Formula & System & Theory & Remark & Solute-induced change in the work of separation per solute atom in the Rice-Wang model, lowest-energy site on either fracture surface (negative = embrittling) [eV] \\
\hline
Nb at the (11-22)[1-100] symmetric tilt grain boundary in hcp Ru & one solute atom per 0.95 nm² & RPBE & only its sign in r2SCAN was checked against measurements & 0.01 \\